At the r2SCAN level, AgZn (space group I4_1/amd, No. 141) shows a G-modulus of 23.6 GPa, an elastic modulus (E) of 66.0 GPa, a ν of 0.40, a density of 9.22 g cm⁻³, a bulk modulus B of 105 GPa and a universal elastic anisotropy (A_U) of 18.

At the r2SCAN level, Sr3HfGe2O9 (space group P-3m1, No. 164) shows a G-modulus of 120 GPa, an elastic modulus (E) of 295 GPa, a ν of 0.23, a density of 6.80 g cm⁻³, a bulk modulus B of 184 GPa and a universal elastic anisotropy (A_U) of 0.03.

At the r2SCAN level, ZrFeCoP2 (space group I-4m2, No. 119) shows a G-modulus of 103 GPa, an elastic modulus (E) of 263 GPa, a ν of 0.27, a density of 6.95 g cm⁻³, a bulk modulus B of 192 GPa and a universal elastic anisotropy (A_U) of 0.13.

At the r2SCAN level, Zr4Rh7Ga6 (space group Im-3m) shows a G-modulus of 73.5 GPa, an elastic modulus (E) of 193 GPa, a ν of 0.31, a density of 9.19 g cm⁻³, a bulk modulus B of 174 GPa and a universal elastic anisotropy (A_U) of 0.19.

At the r2SCAN level, Ca3Y4S8 (space group C2/m) shows a G-modulus of 46.2 GPa, an elastic modulus (E) of 113 GPa, a ν of 0.22, a density of 3.49 g cm⁻³, a bulk modulus B of 68.5 GPa and a universal elastic anisotropy (A_U) of 0.52.

According to r2SCAN, Cu15Ti2V3S20 (space group P-42m, No. 111) has a G-modulus of 23.0 GPa, an elastic modulus (E) of 58.6 GPa, a ν of 0.27, a density of 3.87 g cm⁻³, a bulk modulus B of 43.1 GPa and a universal elastic anisotropy (A_U) of 0.86.

At the r2SCAN level, Pt3AuZn2 (space group P4/mmm, No. 123) shows a G-modulus of 52.2 GPa, an elastic modulus (E) of 144 GPa, a ν of 0.38, a density of 17 g cm⁻³, a bulk modulus B of 198 GPa and a universal elastic anisotropy (A_U) of 1.2.

According to r2SCAN, Rb2ZnF5 (space group P4/mmm, No. 123) has a G-modulus of 14.6 GPa, an elastic modulus (E) of 36.7 GPa, a ν of 0.26, a density of 3.75 g cm⁻³, a bulk modulus B of 23.7 GPa and a universal elastic anisotropy (A_U) of 1.2.

At the r²SCAN+U+rVV10 level, Mo2O5 (space group Pmmn, No. 59) shows a G-modulus of 47.9 GPa, an elastic modulus (E) of 127 GPa, a ν of 0.33, a density of 4.75 g cm⁻³, a bulk modulus B of 116 GPa and a universal elastic anisotropy (A_U) of 1.3.

According to r2SCAN, BaPd2Sn (space group Pmmn, No. 59) has a G-modulus of 17.8 GPa, an elastic modulus (E) of 48.1 GPa, a ν of 0.35, a density of 7.50 g cm⁻³, a bulk modulus B of 52.0 GPa and a universal elastic anisotropy (A_U) of 1.4.

According to r²SCAN+rVV10, Sr6Sn2NS (space group Fm-3m, No. 225) has a G-modulus of 27.3 GPa, an elastic modulus (E) of 67.3 GPa, a ν of 0.23, a density of 4.26 g cm⁻³, a bulk modulus B of 42.0 GPa and a universal elastic anisotropy (A_U) of 0.10.

According to r2SCAN, Sm2Mn3Sb4S12 (space group P-1) has a G-modulus of 25.9 GPa, an elastic modulus (E) of 64.9 GPa, a ν of 0.25, a density of 4.78 g cm⁻³, a bulk modulus B of 42.4 GPa and a universal elastic anisotropy (A_U) of 0.45.